Computed values

We ran HSE06 on r²SCAN geometries on a Zn atom (bonded to 4 O; 3.18 Å from the defect) at interstitial H (charge -1; as a hydroxyl; nearest metals Ga at 2.5 Å, Zn at 2.5 Å, Ga at 2.9 Å, Zn at 2.9 Å and Zn at 3.2 Å) in amorphous InGaZnO4 of low density (4.75 g/cm³) (remark: such values missed their lab check; a learned potential made the glass; metals trap two of the electrons, and in HSE06 such forms are almost never as stable as charge +1; includes a lasting rearrangement of the glass) and found that its C_Q (e²qQ/h) of ⁶⁷Zn is 37.0 MHz.
We ran DFT (r2SCAN) on a Zn atom (bonded to 4 O at 1.93 to 2.00 Å) (the higher in coupling of 2 such) in amorphous 4:2:3 indium-gallium-zinc oxide (defect-free, quenched sample 3) (remark: such values missed their lab check; a learned potential made the glass) and found that its C_Q (e²qQ/h) of ⁶⁷Zn is 12.9 MHz and its EFG asymmetry parameter η is 0.63.
We ran DFT (r2SCAN) on a Zn atom (bonded to 4 O at 1.94 to 2.07 Å) in amorphous In-Ga-Zn oxide (In:Ga:Zn = 2:1:1) (defect-free, quenched sample 4) (remark: such values missed their lab check; a learned potential made the glass) and found that its C_Q (e²qQ/h) of ⁶⁷Zn is -19.8 MHz and its EFG asymmetry parameter η is 0.69.
When a Zn atom (bonded to 5 O; 3.68 Å from the defect) at an O vacancy (charge +2; the missing O was bonded to 1 In, 1 Ga and 2 Zn; nearest metals Zn at 2.1 Å, Zn at 2.2 Å, In at 2.4 Å, Ga at 2.5 Å and In at 3.0 Å) in amorphous 2:1:3 indium-gallium-zinc oxide is calculated with LAK on r²SCAN geometries (remark: such values missed their lab check; a learned potential made the glass), the C_Q (e²qQ/h) of ⁶⁷Zn is 14.6 MHz.
When a Zn atom (bonded to 4 O; 2.38 Å from the defect) at interstitial H (charge +1; as a hydroxyl; nearest metals Zn at 2.4 Å, Zn at 2.5 Å, In at 2.8 Å, Ga at 3.0 Å and In at 3.1 Å) in amorphous 2:1:2 indium-gallium-zinc oxide is calculated with DFT (r2SCAN) (remark: such values missed their lab check; a learned potential made the glass), the C_Q (e²qQ/h) of ⁶⁷Zn is -19.7 MHz and the EFG asymmetry parameter η is 0.63.
We ran LAK on r²SCAN geometries on a Zn atom (bonded to 4 O; 3.84 Å from the defect) at an O vacancy (charge 0; the missing O was bonded to 1 In, 1 Ga and 2 Zn; nearest metals Zn at 1.6 Å, In at 1.9 Å, Zn at 2.3 Å, Ga at 2.5 Å and Zn at 3.2 Å) in amorphous 1:1:2 indium-gallium-zinc oxide (remark: such values missed their lab check; a learned potential made the glass; it may ionize in a larger cell; includes a lasting rearrangement of the glass; the sign means little, as η is near 1) and found that its C_Q (e²qQ/h) of ⁶⁷Zn is 20.8 MHz.
When a Zn atom (bonded to 3 O; to 4 O without the defect; 2.42 Å from the defect) at an O vacancy (charge +2; the missing O was bonded to 1 Ga and 3 Zn; nearest metals Zn at 2.3 Å, Zn at 2.4 Å, Ga at 2.7 Å, Zn at 2.7 Å and Zn at 3.2 Å) in amorphous oxide of Ga and Zn in the atomic ratio 1:5 is calculated with DFT (r2SCAN) (remark: such values missed their lab check; a learned potential made the glass), the C_Q (e²qQ/h) of ⁶⁷Zn is 57.0 MHz and the EFG asymmetry parameter η is 0.08.
When a Zn atom (bonded to 5 O; 3.96 Å from the defect) at interstitial H (charge +1; as a hydroxyl; nearest metals In at 2.6 Å, In at 2.7 Å, In at 2.8 Å, Ga at 2.8 Å and In at 2.9 Å) in amorphous 3:1:2 indium-gallium-zinc oxide is calculated with HSE06 on r²SCAN geometries (remark: such values missed their lab check; a learned potential made the glass), the C_Q (e²qQ/h) of ⁶⁷Zn is 10.0 MHz.
When a Zn atom (bonded to 4 O at 1.99 to 2.03 Å) in amorphous In-Zn oxide (In:Zn = 1:3) (defect-free, quenched sample 4) is calculated with DFT (r2SCAN) (remark: such values missed their lab check; a learned potential made the glass), the C_Q (e²qQ/h) of ⁶⁷Zn is -10.8 MHz and the EFG asymmetry parameter η is 0.34.
When a Zn atom (bonded to 5 O; to 4 O without the defect; 2.17 Å from the defect) at an O vacancy (charge +2; the missing O was bonded to 1 Ga and 3 Zn; nearest metals Ga at 2.1 Å, Zn at 2.2 Å, Zn at 2.2 Å, Zn at 2.2 Å and Ga at 3.0 Å) in amorphous oxide of Ga and Zn in the atomic ratio 1:1 is calculated with HSE06 on r²SCAN geometries (remark: such values missed their lab check; a learned potential made the glass; includes a lasting rearrangement of the glass), the C_Q (e²qQ/h) of ⁶⁷Zn is 28.6 MHz.
We ran r²SCAN with semicore states on a Zn atom (bonded to 4 O at 1.89 to 2.01 Å) in amorphous 1:3:6 indium-gallium-zinc oxide (defect-free, quenched sample 4) (remark: such values missed their lab check; a learned potential made the glass) and found that its C_Q (e²qQ/h) of ⁶⁷Zn is -19.4 MHz.
When a Zn atom (bonded to 4 O; 2.90 Å from the defect) at an O vacancy (charge 0; the missing O was bonded to 1 In, 1 Ga and 2 Zn; nearest metals Ga at 1.5 Å, In at 2.0 Å, Zn at 2.1 Å, Zn at 2.8 Å and Zn at 2.9 Å) in amorphous 5:1:6 indium-gallium-zinc oxide is calculated with DFT (r2SCAN) (remark: such values missed their lab check; a learned potential made the glass), the C_Q (e²qQ/h) of ⁶⁷Zn is 37.8 MHz and the EFG asymmetry parameter η is 0.74.